DFT results

DFT (LDA) gives lanthanum yttrium oxide (LaYO₃) (space group P2/m, no. 10) a formation energy of -3.85 eV per atom.

PET-MAD-S 1.6+D3(BJ) (machine-learned potential) gives LiCa₂NTe (space group P4/mmm, no. 123) a formation energy of -1.35 eV per atom.

PET-OMat-S (machine-learned potential) predicts that LaPd2Cd (space group R-3m) has a formation energy of -0.69 eV per atom.

vdW-DF2 gives sodium platinum sulfide (NaPt₂S₃) (space group R3̄m, no. 166) a formation energy of -0.78 eV per atom.

BLYP predicts that MgY₂GeO₆ (space group R3̄, no. 148) has a formation energy of -2.88 eV per atom.

DFT (r2SCAN) predicts that Ni₅Al₂ intermetallic (space group R3̄m, no. 166) has a formation energy of -0.37 eV per atom.

MACE-MPA-0+D3(BJ) (machine-learned potential) gives CuH₄WNS₄ (space group I4̄, no. 82) a formation energy of -0.53 eV per atom.

rVV10 gives BaSrSTe (space group R3m, no. 160) a formation energy of -2.01 eV per atom.

DFT (LDA) gives calcium gold arsenide (Ca₂AuAs) (space group Fm3̄m, no. 225) a formation energy of -1.03 eV per atom.

PET-OMAD-S (machine-learned potential) predicts that CuAu₄Sn intermetallic (space group C2/m, no. 12) has a formation energy of -0.05 eV per atom.

SevenNet-l3i5 (machine-learned potential) predicts that SrCdOTe (space group P6₃mc, no. 186) has a formation energy of -1.53 eV per atom.

HSE06+D3(BJ) gives tin bismuth selenide (SnBiSe₃) (space group R3̄, no. 148) a formation energy of -0.36 eV per atom.

hybrid DFT (HSE06) predicts that RaAu2Cl6 (space group Immm) has a formation energy of -1.05 eV per atom.

Measurements on TiNi3 (P63/mmc) find a formation enthalpy of -140.3 kJ/mol. optB88-vdW gives L12 TiNi₃ a formation energy of -0.49 eV per atom.

BEEF-vdW predicts that SrGeCl6 (space group Fm-3m) has a formation energy of -1.38 eV per atom.

r²SCAN+rVV10 gives potassium thallium oxide (KTlO) (space group R3̄m, no. 166) a formation energy of -0.92 eV per atom.